Calculated properties

Crystal & Space group & Case & measured & Functional & Remark & Result \\
\hline
CoMo5Ru8 & Cm, #8 & substitutional tungsten on the molybdenum site (next to 8 Mo and 4 Ru), 1 in every 15 substituted & - & r²SCAN+rVV10 & - & electronic DOS in a window of about ±0.4 eV centered on the Fermi energy 0.948 states/eV per atom \\
ordered CdTe0.125Se0.5S0.375 & Cm, #8 & - & - & Stillinger-Weber (force field) & - & isotropic shear modulus μ (Hill approximation) 32.49 GPa; Hill-averaged Young's modulus 81.37 GPa; highest Γ-point phonon frequency of the simulation cell 354.8 cm^-1; ΔH_mix relative to Cd2SeS (Pmc21) and Cd2TeSe (Pmc21) 12.81 meV/atom; νH 0.252; polycrystalline longitudinal sound velocity 4.234 km s⁻¹ \\
GeRh2Zn & Fm-3m, #225 & (110) face, thickness t = 10.6 Å & - & HSE06 & - & electronic DOS in a window of about ±0.2 eV centered on the Fermi energy 0.254 states/eV per atom \\
IrLaNi2 & R3m, #160 & - & - & HSE06 & - & theoretical band gap 0.0 eV \\
NaPbIrH6 & F-43m & Mn substituting for Ir, 1 in 4 & - & r2SCAN & - & net spin magnetization integrated over the cell 2 μB \\
Al2Ru & I4/mmm, #139 & substitutional silicon on the ruthenium site, 1 in every 9 substituted & - & r2SCAN & - & substitution energy 4.0 eV \\
Cr2S4Zr & C2/m, #12 & - & - & HSE06 & - & theoretical band gap 0.0 eV \\
FeTi2O5 & Cmcm & neutral O interstitial, 48-atom cell & - & PBEsol0 & doubtful & theoretical largest energy gap near the Fermi level 1.367 eV \\
magnesium orthogermanate & I4_1/amd, #141 & substitutional titanium on the germanium site, 1 in every 4 substituted & Mg2GeO4 (spinel, Fd-3m): optical gap 5.1 eV (film, spectroscopic ellipsometry) & r²SCAN0 & - & theoretical largest energy gap near the Fermi level 6.785 eV; theoretical energy gap between occupied and unoccupied states 6.785 eV \\
BaCuBiTe3 & P-1 & neutral Cu-on-Bi antisite, 36-atom cell & - & HSE06 & - & theoretical largest energy gap near the Fermi level 1.304 eV; theoretical energy gap between occupied and unoccupied states 0.000 eV \\
Br3LiSn & R3c, #161 & (11-20) face, thickness t = 7.2 Å & - & GW (G₀W₀@r²SCAN) & - & theoretical band gap 5.4 eV \\
monoclinic BaIrO3 & C2/m & In substituting for Ir (site 3 of 4), 1 in 6 & - & r2SCAN & - & electronic DOS in a window of about ±0.4 eV centered on the Fermi energy 0.368 states/eV per atom; spin polarisation in the vicinity of the Fermi level -25.78 %; net spin magnetization integrated over the cell 3.914 μB; maximum atom-resolved spin moment 0.750 μB \\
TaCo2Ni & P4/mmm & - & - & optPBE-vdW & - & electronic DOS in a window of about ±0.4 eV centered on the Fermi energy 0.695 states/eV per atom; spin polarisation in the vicinity of the Fermi level -33.12 %; maximum atom-resolved spin moment 0.387 μB \\
MoNbW4 & Cmm2, #35 & - & - & r2SCAN & - & electronic DOS in a window of about ±0.2 eV centered on the Fermi energy 0.411 states/eV per atom \\
V2MoCr & P4/mmm & - & - & r²SCAN+rVV10 & - & electronic DOS in a window of about ±0.2 eV centered on the Fermi energy 0.811 states/eV per atom; Fermi-surface average of vF 4.978 10⁵ m/s \\
CsS2Sc & P6_3/mmc, #194 & (11-20) face, thickness t = 9.6 Å & - & SOGGA & - & theoretical band gap 1.7 eV \\
F5NiSc & C2/c, #15 & - & - & TASK & not the ground state & maximum atom-resolved spin moment 1.800 μB \\
Ga2MgZn6 & Immm, #71 & (010) face, thickness t = 11.1 Å & - & r²SCAN+D3(BJ) & - & electronic DOS in a window of about ±0.2 eV centered on the Fermi energy 0.312 states/eV per atom \\
SeTeW & Pmmn, #59 & nanosheet, 2-layer & - & HISS & - & theoretical smallest valence-to-conduction band gap at the same k-point 1.563 eV \\
Ca2YAl9 & R-3m & neutral Al vacancy (site 3 of 3), 48-atom cell & - & HSE06 & - & electronic DOS in a window of about ±0.4 eV centered on the Fermi energy 0.359 states/eV per atom \\
Au2GaLaSi & P4/nmm, #129 & neutral gallium-on-lanthanum antisite, 40-site supercell, all Δμ = 0 relative to the elemental phases & - & OFR2 & doubtful: it includes the strain energy of another functional's geometry & ΔEf 4.4 eV \\
strontium iron niobate & P2_1/c, #14 & (010) face, thickness t = 5.6 Å & - & r2SCAN & not the ground state & maximum atom-resolved spin moment 3.768 μB \\
AsLiSSe & Cm, #8 & (010) face, thickness t = 13.2 Å & - & HSEsol & - & theoretical smallest valence-to-conduction band gap at the same k-point 1.017 eV \\
lanthanum diselenide & Immm, #71 & (100) face, thickness t = 8.6 Å & - & SCAN & - & VBM depth below vacuum 4.9 eV \\
Al3Fe2Mn & - & (101) surface slab, approx. thickness: 8 Å, orientation: {310} (parent cubic basis) & - & AM05 & - & vacuum work function 3.9 eV \\
Mg4IrCu2 & R-3m & (0001) surface, 14.1 Å film & - & TASK & - & theoretical band gap 0.0 eV \\
Pt3Ru & P4/mmm, #123 & (110) face, thickness t = 9.7 Å & - & LDA & doubtful: it includes the strain energy of another functional's geometry & surface energy σ 2.7 J m⁻² \\
HgTi & - & (101) surface slab, roughly 14 angstroms thick & - & r2SCAN & - & net spin moment 0.6 Bohr magnetons per atom \\
BiCa4ITe2 & I4/mmm, #139 & (100) face, thickness t = 6.3 Å & - & HSE06 & - & surface energy σ 0.3 J m⁻² \\
ordered Tl2S0.5Te0.25Se0.25 & P-1, #2 & - & - & HSE06 & doubtful: it relaxed to a cell whose proportions differ from the given one's by over 8% & bulk elastic modulus 11 GPa \\
ScHfAu4 & C2/m & (010) surface, 7.0 Å film & - & HSE06 & - & vacuum work function 4.0 eV \\
lead metastannate & R-3, #148 & (11-20) face, thickness t = 8.2 Å & - & SevenNet-0 (machine-learned potential) & - & surface energy σ 0.5 J m⁻² \\